DFT results

1. CaMnF6 (R-3): r2SCAN+U rms displacement along one axis at 298 K (Ca) 0.127 Å, rms displacement along one axis at 298 K (Mn) 0.111 Å, rms displacement along one axis at 298 K (F) 0.156 Å